Computed values

| formula | space group | theory | volume [Å³/atom] |
|---|---|---|---|
| Y₃Zr₂Zn₃ | Immm, #71 | DFT-r2SCAN | 22.7 |
| EuHfS3 | Pnma | DFT-r2SCAN | 22.6 |
| Hf₂NbMn₃ | Amm2, #38 | DFT-r2SCAN | 16.9 |
| V₄W₃Mo₄ | I4/mmm, #139 | DFT-r2SCAN | 14.8 |
| Cr4V2O9 | P-3c1 | r²SCAN+U | 9.9 |
| TiTa₃Nb₂ | Cmmm, #65 | DFT-r2SCAN | 17.9 |
| Ca₂La₃Sn₄ | P2₁/c, #14 | DFT-r2SCAN | 33.5 |
| Mg₃Ag₄Al₂ | C2/m, #12 | DFT-r2SCAN | 17.9 |
| LaScPt₂Cu | I-4m2, #119 | DFT-r2SCAN | 20.3 |
| SrRhGa4 | Pmma | DFT-r2SCAN | 19.4 |
| ruarsite (RuAsS) | P21/c | DFT-r2SCAN | 16.2 |
| La₆Si₂SbTe₃ | C2/m, #12 | r²SCAN+rVV10 | 33.1 |
| Fr2LiMn3F12 | R-3 | r²SCAN+U | 15.7 |
| Pt2CuZn4 | P21/c | DFT-r2SCAN | 15.3 |
| Y₂Ni₂Au | Cmmm, #65 | DFT-r2SCAN | 19.0 |
| Ba2Sr2Ga3 | C2/m | DFT-r2SCAN | 36.2 |
| La3Ag11 | Immm | DFT-r2SCAN | 22.1 |
| Mn₂PdTe₄ | Fd-3m, #227 | r²SCAN+rVV10 | 25.6 |
| Ag₂BiAsS₄ | Imma, #74 | DFT-r2SCAN | 20.7 |
| ordered Sc₄.₅In₁.₅N | P-3m1, #164 | DFT-r2SCAN | 19.3 |
| SrCaMnTiO₆ | P4mm, #99 | r²SCAN+U | 11.2 |
| Na₂BaHfF₈ | P2/m, #10 | DFT-r2SCAN | 15.7 |
| La₂PtAgGe₄ | Amm2, #38 | DFT-r2SCAN | 21.8 |
| PaIrS₄ | Cccm, #66 | DFT-r2SCAN | 22.3 |